Calculated properties

With r2SCAN+rVV10, we obtain for the (100) face of MoRu<sub>2</sub>Ni [Imm2, No. 44] (6.8 Å thick film) a work function of 4.48 eV. With TASK, we obtain for the (100) face of Al<sub>2</sub>BiSbO<sub>8</sub> [Cmmm, No. 65] (9.6 Å thick film) a work function of 6.96 eV.